DFT (r2SCAN) predicts that monoclinic HgPb3S2Te2 in Cm (remark: doubtful: the gap is so narrow that the bands may be inverted) has an electron effective mass m* of 0.16 m_e.
r2SCAN+D4 gives trigonal MgZn7S6O2 in P3m1 an electron effective mass m* of 0.21 m_e.
v2-sregTM gives orthorhombic Ba2SrS3 in Immm (remark: doubtful) an electron effective mass m* of 0.44 m_e.
GLLB-SC predicts that tetragonal Ba2Cd4P2SbAs in I4mm has an electron effective mass m* of 0.19 m_e.
optB88-vdW predicts that Al4GaN5 in Immm has an electron effective mass m* of 0.54 m_e.
mBEEF predicts that Rb2SrO2 in P-3m1 (remark: doubtful: the gap is so narrow that the bands may be inverted) has an electron effective mass m* of 0.25 m_e.
DFT (r2SCAN) gives tetragonal Fr2AgYBr2Cl4 in I4/mmm an electron effective mass m* of 0.36 m_e.
DFT (r2SCAN) predicts that rhombohedral NaBaCaAgBr6 in R3 has an electron effective mass m* of 0.40 m_e.
DFT (LDA) gives monoclinic SrSF in C2/m an electron effective mass m* of 1.85 m_e.
DFT-PBEsol gives cubic SrCaAuSb in F-43m an electron effective mass m* of 0.13 m_e.
WC gives tetragonal MgGeN2 in I-42d an electron effective mass m* of 0.23 m_e.
DFT (LDA) predicts that tetragonal Cs2TeO4 in I-42m has an electron effective mass m* of 0.73 m_e.